DFT results

Task: estimate the DFT-PBEsol result for a neutral Hf vacancy (next to 2 S and 4 Se) in a sheet of Hf2TaSSe5 (27-atom cell, from the pure elements).
Answer: E_form 5.55 eV

Task: estimate the SCAN+rVV10 result for a neutral Cu vacancy in tetragonal V2PdCu (P4/mmm, No. 123) (32 atoms per supercell, pure elements as reference) (remark: doubtful: it includes the strain energy of another functional's geometry).
Answer: E_form 2.12 eV

Q: What does DFT (LDA) give for a neutral Se vacancy (site 1 of 3) in rhombohedral Mo2Se3Te (R3m, No. 160) (24 atoms per supercell, pure elements as reference) (remark: doubtful: it includes the strain energy of another functional's geometry)?
A: The E_form is 3.43 eV.

Task: estimate the MACE-MPA-0 (machine-learned potential) result for a neutral Pt vacancy (site 1 of 4) in tetragonal TaPt9Cu2 (P4/mmm, No. 123) (24 atoms per supercell, pure elements as reference).
Answer: E_form 1.59 eV

Task: estimate the DFT-PBEsol result for a neutral Sc vacancy (next to 1 Ni, 6 Sc and 7 Zn) in Sc6NiZn5 (Cmmm) (36-atom cell, from the pure elements).
Answer: E_form 2.29 eV

Task: estimate the DFT-r2SCAN result for a neutral Ga vacancy in trigonal GaAl3P3Sb (P3m1, No. 156) (32 atoms per supercell, pure elements as reference) (remark: doubtful).
Answer: E_form 3.62 eV

Q: What does mBEEF give for neutral antisite Sb on the As sublattice (site 6 of 6) in monoclinic Ga5Al2As6Sb (Cm, No. 8) (42 atoms per supercell, pure elements as reference) (remark: doubtful: it includes the strain energy of another functional's geometry)?
A: The E_form is 0.55 eV.

Q: What does DFT (LDA) give for neutral antisite Mg on the In sublattice in rhombohedral Mg2InN (R-3m, No. 166) (28 atoms per supercell, pure elements as reference) (remark: doubtful: it includes the strain energy of another functional's geometry)?
A: The E_form is 0.16 eV.